ZrTi3N4O2 [Cm] by r2SCANh => volume 11 Å³/atom
AlB3P2Sb2 [Cmm2], P = 12 GPa by LDA => volume 15 Å³/atom